GFN1-xTB (tight binding) gives HfSi₂N₄ (Pm) an atomic volume of 12.6 Å^3/atom.